First-principles data

Q: What does r2SCAN+rVV10 give for a (111)-oriented surface of Mo₈BrF₄₇ [I4mm, No. 107]?
A: The surface energy is 0.04 J m-2.

Q: What does r2SCAN+rVV10 give for a (211)-oriented surface of Ga₂GeTe [I-42d, No. 122]?
A: The surface energy is 0.76 J m-2.

Q: What does r2SCAN meta-GGA give for the (103) surface of Ag2BeGeS4 [I-4]?
A: The surface energy is 0.55 J m-2.

Q: What does r2SCAN meta-GGA give for a (100)-oriented surface of orthorhombic perovskite HfSrO₃ [Pnma, No. 62]?
A: The surface energy is 1.45 J m-2.

Task: estimate the r2SCAN meta-GGA result for a (120)-oriented surface of LaCa₅GeSbN₂ [Pmmm, No. 47].
Answer: surface energy 1.09 J m-2

Task: estimate the r2SCAN meta-GGA result for a (010)-oriented surface of CuCo₂Ge₂ [Pmma, No. 51].
Answer: surface energy 1.47 J m-2

Q: What does r2SCAN meta-GGA give for a (110)-oriented surface of Na₃Ge₃Mo₂O₁₂ [Ia-3d, No. 230] (remark: perhaps lowered by a distortion)?
A: The surface energy is 0.67 J m-2.

Task: estimate the r2SCAN meta-GGA result for a (1-10)-oriented surface of Ag₂₃LiS₈F₈ [P1, No. 1].
Answer: surface energy 0.37 J m-2

Task: estimate the r2SCAN meta-GGA result for a (110)-oriented surface of AlKSe₂ [I4/mcm, No. 140] (remark: may be polar).
Answer: surface energy 1.02 J m-2

Q: What does r2SCAN meta-GGA give for a (101)-oriented surface of AlSr₃HO₄ [I4/mcm, No. 140] (remark: may be polar)?
A: The surface energy is 1.52 J m-2.

Task: estimate the r2SCAN meta-GGA result for a (21-30)-oriented surface of ZnZr₆Te₂ [P-62m, No. 189].
Answer: surface energy 1.47 J m-2

Task: estimate the r2SCAN meta-GGA result for a (20-3)-oriented surface of Be₃K₄O₅ [C2/c, No. 15].
Answer: surface energy 0.59 J m-2

Task: estimate the r2SCAN meta-GGA result for a (21-31)-oriented surface of ZnNiLa [P-62m, No. 189] (nonmagnetic calculation).
Answer: surface energy 1.07 J m-2

Q: What does r2SCAN meta-GGA give for a (11-22)-oriented surface of Bi₃Sr₅ [P6₃/mcm, No. 193]?
A: The surface energy is 0.55 J m-2.

Task: estimate the r2SCAN+rVV10 result for a (010)-oriented surface of In₂Te₂Se [Cc, No. 9].
Answer: surface energy 0.41 J m-2

Q: What does r2SCAN meta-GGA give for a (111)-oriented surface of RuAuTe₄ [P2/m, No. 10]?
A: The surface energy is 0.45 J m-2.